formula; functional; remark; formation energy relative to CH4(g), H2O(g) and H2(g) [eV]
CCHOH/Ru(0001); r2SCAN+rVV10//rev-vdW-DF2; the same calculation in rev-vdW-DF2 missed its lab check; 2.06